RPBE//r2SCAN+rVV10 gives the reaction O-Hf(NEt2)3* + H → O-Hf(NEt2)2* + HNEt2 (ligand's removal by a hydrogen atom; following O-H* + Hf(NEt2)4 → O-Hf(NEt2)3* + HNEt2; the grafted Hf is bonded to one O and one OH of the surface) on α-cristobalite SiO2(101) with 4.9 single silanols per nm² (1.63 nm² cell) (remark: not checked against measurements; the surface has already gained unpaired spins) an adsorption energy before reaction (negative if bound) of -0.51 eV.